Computed values

Crystal	Space group	Case	Method	Remark	Isotropic component of the ⁹¹Zr hyperfine tensor [MHz]
monoclinic ZrO2	P21/c	interstitial Zr, charge +1, spin 1/2, about C1 symmetry, nucleus: Zr with 7 O at 2.13 to 2.44 Å and 2 Zr at 2.57 to 2.76 Å, part of the defect and with the most spin	hybrid DFT (HSE06)	hardly checked against measurements for such a metal; much of the isotropic part may be the PAW potential's error; the isotropic part is numerically unsure by about 3 MHz; the orbital term is left out, and may be large; the isotropic part lacks core polarization	-36.9
HfZrO4	Pc	N on O's site next to a vacancy of O, polar orthorhombic phase, Hf and Zr in alternate (001) planes, charge 0, spin 1/2, on the O site with 1 Hf and 2 Zr at a mean 2.11 Å and the O site with 2 Hf and 2 Zr at a mean 2.19 Å, about C1 symmetry, nucleus: Zr with 5 O at 2.04 to 2.26 Å and 1 N at 2.07 Å, 3.93 Å from the atom with the most spin	hybrid DFT (HSE06)	the isotropic part is numerically unsure by about 3 MHz; the isotropic part lacks core polarization	-15.3